{"compound": "Cl3 Hg1 V1", "space_group": "Cmcm", "method": "r2SCAN+U+rVV10", "total magnetic moment per atom [μB per atom]": 0.00}
{"compound": "TiRuO4", "space_group": "I41/a", "system": "transition: Néel", "method": "r2SCAN+U fit to orders", "T_N^MF (total-energy mapping) [K]": 536, "Curie–Weiss temperature ΘCW from exchange parameters fitted to magnetic orderings [K]": -690, "spin-wave bandwidth (total-energy mapping method) [meV]": 148, "spin-wave velocity vsw from exchange constants fitted to different magnetic orders [km s⁻¹]": 38.1}
{"compound": "Ca2 Cu1 Sb3 Zn2", "space_group": "P6₃mc", "method": "hybrid DFT (HSE06)", "calculated minimum direct energy gap [eV]": 0.21, "ρ [g/cc]": 5.24, "energy above the lowest-energy combination of other phases [meV atom⁻¹]": 84}
{"compound": "F24 Mo1 Na9 Ni3 Sr3", "space_group": "P1", "method": "DFT (r2SCAN)", "V/N [Å³/atom]": 13.1}
{"compound": "As2 Sr1 Zn1", "space_group": "Pnma", "method": "DFT (r2SCAN)", "ρ [g/cc]": 5.43, "energy above the lowest-energy combination of other phases [meV atom⁻¹]": 23, "cohesive energy of the solid [eV/atom]": 3.09, "electronic density of states at the Fermi level N(EF) [per eV per atom]": 0.059}
{"compound": "ordered MgSe₀.₅S₀.₅", "space_group": "R3̄m", "method": "DFT (r2SCAN)", "formation energy [eV/atom]": -1.56}
{"compound": "Ge1 Li1 Pt1 Y1", "space_group": "F4̄3m", "method": "DFT (PBE)", "formation energy [eV/atom]": -0.83}
{"compound": "B4 Re1 U1", "space_group": "Pbam", "method": "DFT (r2SCAN)", "ρ [g/cc]": 12.53, "electronic density of states at the Fermi level N(EF) [per eV per atom]": 0.41}
{"compound": "Cl1 Eu2 H6 Ir1", "space_group": "R3̄m", "method": "DFT (PBE)", "total magnetic moment per atom [μB per atom]": 1.40}
{"compound": "CsVBr3", "space_group": "P63/mmc", "method": "DFT (PBE)", "calculated minimum direct energy gap [eV]": 1.47}
{"compound": "Al12 Mo1", "space_group": "Im3̄", "method": "DFT (r2SCAN)", "ρ [g/cc]": 3.26, "cohesive energy of the solid [eV/atom]": 3.86, "electronic density of states at the Fermi level N(EF) [per eV per atom]": 0.27, "expt.": "density = 3.28 g/cm³ (pycnometric)"}
{"compound": "Cr1 F6 In1 Rb2", "space_group": "Fm3̄m", "method": "r2SCAN+U", "V/N [Å³/atom]": 17.9}
{"compound": "YbI2", "space_group": "Cmce", "method": "DFT (PBE)", "formation energy [eV/atom]": -1.52}
{"compound": "As2 Co1 Mo1 O6", "space_group": "I4̄2d", "method": "r2SCAN+U", "maximum atomic magnetic moment μ_max [μB]": 2.53, "μ_0M_s [T]": 0.00, "energy of the lowest non-ferromagnetic order relative to the ferromagnetic state [meV per magnetic atom]": -29}
{"compound": "TlV(SO4)2", "space_group": "C2/m", "method": "r2SCAN+U", "ρ [g/cc]": 4.25, "energy above the lowest-energy combination of other phases [meV atom⁻¹]": 7}
{"compound": "LiNi3Fe2O8", "space_group": "R-3m", "method": "r2SCAN+U", "ρ [g/cc]": 5.17, "energy above the lowest-energy combination of other phases [meV atom⁻¹]": 48}
{"compound": "Ge1 Te3 Ti1", "space_group": "Pnma", "method": "r2SCAN+D4", "V/N [Å³/atom]": 29.6}
{"compound": "Al5 Ir1 Os2", "space_group": "P4/mmm", "system": "no spin", "method": "DFT (r2SCAN)", "incompressibility [GPa]": 210}
{"compound": "ordered K₀.₅Na₀.₅Mo₃Se₃", "space_group": "P6̄", "method": "DFT (r2SCAN)", "ρ [g/cc]": 5.87, "energy above the lowest-energy combination of other phases [meV atom⁻¹]": 5, "cohesive energy of the solid [eV/atom]": 4.43, "electronic density of states at the Fermi level N(EF) [per eV per atom]": 0.01}
{"compound": "Bi1 La1 Sb4", "space_group": "P2₁/m", "system": "compare: mixture", "method": "LDA against the same mixture", "ΔE_LDA vs. competing-phase mixture [meV atom⁻¹]": 21}
{"compound": "Co2 P1 Si1", "space_group": "Pmn2₁", "method": "DFT (r2SCAN)", "incompressibility [GPa]": 213}
{"compound": "C1 Sb1 Ti2", "space_group": "P6₃/mmc", "method": "DFT (r2SCAN)", "V/N [Å³/atom]": 14.9}
{"compound": "ordered K₀.₅Na₀.₅Si₄", "space_group": "P3m1", "method": "r2SCAN+rVV10", "formation energy [eV/atom]": 0.04}
{"compound": "Mg1 Pd1 S6 Si2", "space_group": "C2/m", "method": "optB86b-vdW", "V/N [Å³/atom]": 21.3}
{"compound": "Co1 K1 O2", "space_group": "I4̄2d", "method": "r2SCAN+U", "maximal altermagnetic spin-splitting energy [eV]": 0.14, "energy gain of the most stable altermagnetic configuration over the lowest non-altermagnetic one [meV per magnetic atom]": 62.0}
{"compound": "Sc2Mn3Be", "space_group": "Pmma", "method": "DFT (r2SCAN)", "total magnetic moment per atom [μB per atom]": 0.00}
{"compound": "Li2InGaS4", "space_group": "Pc", "method": "hybrid DFT (HSE06)", "calculated minimum direct energy gap [eV]": 3.69}
{"compound": "Ag2 Br6 Pd1", "space_group": "R3̄", "method": "rev-vdW-DF2", "ρ [g/cc]": 5.73, "energy above the lowest-energy combination of other phases [meV atom⁻¹]": -18}
{"compound": "natisite-type lithium titanosilicate", "system": "gap: HSE06, wavelength: 589, thickness: 500", "method": "r2SCAN with independent particles and HSE06's gap, where absorption reaches 1 per μm", "remark": "by direct transitions alone, 0.51 eV above the indirect gap", "absorption onset (α = 1 μm⁻¹) [eV]": 5.76}
{"compound": "ZrNi2Be4", "space_group": "P42/mnm", "method": "DFT (r2SCAN)", "V/N [Å³/atom]": 10.8}
{"compound": "Ru5 S2 Se10 Zn2", "space_group": "Pca2₁", "method": "hybrid DFT (HSE06)", "calculated minimum direct energy gap [eV]": 1.27}
{"compound": "LaCeAl2O6", "space_group": "R32", "method": "r2SCAN+U", "calculated band gap [eV]": 1.96}